{"compound": "BrCl3Na", "space_group": "No. 1", "method": "r2SCAN+rVV10", "⟨q_Bader⟩(Na) [e]": 0.90, "⟨q_Bader⟩(Br) [e]": 0.16, "⟨q_Bader⟩(Cl) [e]": -0.35}
{"compound": "PtSr4Zn3", "space_group": "No. 25", "method": "DFT-r2SCAN", "atomic volume [Å3/atom]": 29.9}
{"compound": "LaIr3Si2", "space_group": "Imma", "method": "DFT-r2SCAN", "position of the reflectivity dip [nm]": 650, "minimum reflectance of the dip [%]": 47}
{"compound": "CdCeNa2Se4", "space_group": "No. 10", "method": "r2SCAN+rVV10", "atomic volume [Å3/atom]": 25.0}
{"compound": "NbRh5", "space_group": "No. 65", "method": "DFT-r2SCAN", "per-atom electron population of the occupied Nb(4d) states": 4.0, "occupied Nb 4d band center relative to the Fermi level [eV]": -3.22, "per-atom electron population of the occupied Rh(4d) states": 8.2, "occupied Rh 4d band center relative to the Fermi level [eV]": -2.92}
{"compound": "Cu3LaO7Sr2", "space_group": "No. 47", "method": "DFT-r2SCAN", "DOS(E_F) [per eV per atom]": 0.19}
{"compound": "C14H8AgN5", "space_group": "No. 15", "method": "r2SCAN+rVV10", "formation energy [eV atom⁻¹]": 0.16}
{"compound": "NaAc(CO3)2", "space_group": "Pmc21", "method": "DFT-r2SCAN", "convex hull distance ΔE_hull [meV atom⁻¹]": 0.0, "atomisation energy per atom [eV atom⁻¹]": 6.02, "ρ [g/cc]": 4.82, "formation energy E_f calculated with spin–orbit coupling (SOC) [eV atom⁻¹]": -2.329}